With PBEsol, we obtain for ⅔ CN + ⅓ Br on the Si face of 3C-SiC(111) at −2.3% strain an energy of grafting of 0.187 eV per site.
With VASP (PBE), we obtain for ⅔ H + ⅓ Br on Si(111) at +0.5% strain an energy of grafting of -0.245 eV per site, an ionization energy I of 5.11 eV and an electron affinity χ$_{s}$ of 4.57 eV.
With PBEsol, we obtain for (2/3 NC + 1/3 As)/3C-SiC(111) (C face, ε = −3%) an energy of grafting of 0.816 eV per site.
With our DFT code (LDA), we obtain for the bromine-functionalized (111) Si face of cubic (3C) SiC at a strain of −2.3% an energy of grafting of 0.228 eV per site.
Calculations on the hydrogen-functionalized (111) Si face of cubic (3C) SiC at a strain of +1% with PBEsol yield an energy of grafting of 0.000 eV per site.
With PBEsol, we obtain for the Ge(111) surface with 2/3 ML CH$_{3}$ and 1/3 ML H at a strain of −1.5% an energy of grafting of 0.304 eV per site.
Calculations on the diamond C(111) surface with 2/3 ML H and 1/3 ML SH with VASP (PBE) yield an energy of grafting of 0.362 eV per site and an ionization energy I of 4.46 eV.
Calculations on diamond C(111) with coverages θ_F = 2/3 and θ_H = 1/3 with PBEsol yield an energy of grafting of 0.692 eV per site.